DFT results

[r2SCAN+rVV10 with HSE06 band edges] orthorhombic Ag3Sn(001) deposited on orthorhombic GeSe(100) (remark: this method failed a lab check: a barrier's change between two metals on one substrate): electron barrier height = 0.62 eV, hole barrier height = 0.71 eV
[r2SCAN] NiTc/a-SiO2 interface (remark: a learned potential made the glass): Φ_m,eff = 4.396 eV, work function Φ of the detached electrode = 4.513 eV, W_sep (unrelaxed) = 0.873 J/m2
[r2SCAN with HSE06 band edges] Sc3CoC4 on InAs(001) (remark: this method failed its lab check): electron barrier height = -0.64 eV, hole barrier height = 0.89 eV
[r2SCAN] TiNi2Ga/AlGaN2(0001) metal-semiconductor junction: interface energy E_int = 1.42 J/m2
[r2SCAN+rVV10 with HSE06 band edges] TaSe2/1L HfS2 contact (remark: this method failed a lab check: a barrier's change between two contacts, against spectra): electron barrier height = 0.727 eV, hole barrier height = 1.327 eV
[r2SCAN with HSE06 band edges] MgGa2 on O-terminated diamond(111) (remark: this method failed its lab check): electron barrier height = 4.08 eV, hole barrier height = 1.22 eV
[r2SCAN+rVV10] tetragonal HfH2(101) with a tetragonal HfSiS(001) overlayer: work of separation = 1.03 J/m2, shortest interatomic distance across the interface = 2.39 Å, contact potential difference = 0.95 eV
[r2SCAN+rVV10 with HSE06 band edges] film of monoclinic Bi2In4S9(101) on rhombohedral KTbS2(0001) (remark: 4f levels left out): valence band offset (Bi2In4S9 relative to KTbS2) = -0.93 eV, conduction band offset (Bi2In4S9 relative to KTbS2) = -1.77 eV
[r2SCAN+rVV10] R3m InGaZnO4(11-20) on R-3m Ca2AsI(0001): work of separation = 0.25 J/m2, shortest interatomic distance across the interface = 2.95 Å, dipole potential step across the interface = 0.89 eV
[r2SCAN+rVV10 with HSE06 band edges] P63/mmc Mg3BN3(10-10) on Fdd2 Ag2O3(110): valence band offset (Mg3BN3 relative to Ag2O3) = 0.94 eV, conduction band offset (Mg3BN3 relative to Ag2O3) = 1.81 eV
[r2SCAN+rVV10] F-43m GaP(110) on Pm-3m Ca3BiN(110): work of separation = 0.67 J/m2, shortest interatomic distance across the interface = 2.73 Å, dipole potential step across the interface = 2.06 eV
[r2SCAN with HSE06 band edges] Cu3Se2/O-terminated diamond(110) metal-semiconductor junction (remark: this method failed its lab check): electron barrier height = 3.95 eV, hole barrier height = 1.35 eV
[r2SCAN+rVV10] rhombohedral Al2O3(01-12) with a δ-NbN(100) overlayer (remark: this method failed a lab check: work of separation): work of separation = 1.23 J/m2
[r2SCAN] TaB/AlGaAs2(110) metal-semiconductor junction: interface energy E_int = 1.95 J/m2
[r2SCAN] TaSi2/Ge(100) metal-semiconductor junction: interface energy E_int = 1.58 J/m2
[r2SCAN+rVV10] Rh(111) deposited on SiO2(001) (α-cristobalite type): interfacial distance = 1.74 Å
[r2SCAN+rVV10] β-W(110) with a monoclinic CuAl(11-2) overlayer: work of separation = 4.67 J/m2, shortest interatomic distance across the interface = 2.52 Å, contact potential difference = 0.26 eV
[r2SCAN+rVV10] P63/mmc Ru(0001) on F-43m BeSe(111)A (remark: this method failed a lab check: work of separation): work of separation = 1.66 J/m2
[r2SCAN+rVV10] trigonal ZrS2(0001) with a C49 ZrSi2(001) overlayer (remark: this method failed a lab check: work of separation): work of separation = 0.68 J/m2
[HSE06+SOC] Si/Si0.6875Ge0.3125 on Si0.65625Ge0.34375(001): conduction band offset (Si0.6875Ge0.3125 relative to Si) = 0.252 eV, valence band offset (Si relative to Si0.6875Ge0.3125) = -0.165 eV, calculated bandgap of Si = 0.896 eV, calculated bandgap of Si0.6875Ge0.3125 = 0.984 eV
[r2SCAN+rVV10] Pm-3m YZn(110) on P21/m HfTe3(001): work of separation = 1.57 J/m2, shortest interatomic distance across the interface = 3.07 Å, contact potential difference = -1.32 eV
[r2SCAN+rVV10] Co(0001) on NaF(001) (rock salt structure) (remark: this method failed a lab check: a work of adhesion's change between two substrates): work of separation = 0.40 J/m2, interfacial work of adhesion (bounded above by 2γ of the metal) = 0.40 J/m2, contact angle θ = 147 degrees
[HSE06+SOC] CdTe/MgS0.0625Te0.9375 on CdTe(110): conduction band offset (MgS0.0625Te0.9375 relative to CdTe) = 0.797 eV, valence band offset (CdTe relative to MgS0.0625Te0.9375) = 0.648 eV, calculated bandgap of CdTe = 1.266 eV, calculated bandgap of MgS0.0625Te0.9375 = 2.711 eV
[r2SCAN+rVV10 with HSE06 band edges] Bi(0001) deposited on rock salt-structured CaO(110): electron barrier height = 2.32 eV